[DFT-HSE06] AcTe2 (space group #14): calculated bandgap = 0.35 eV
[DFT-HSE06] KNbO2 (space group #160): calculated E_g (direct) = 2.37 eV
[r²SCAN+rVV10] In7SiCAs7S32 (space group P1), (010) surface: surface formation energy = 0.37 J/m^2
[DFT-r2SCAN] AlLi7Nb2O10 (space group #1): net spin moment = 0.00 μB per atom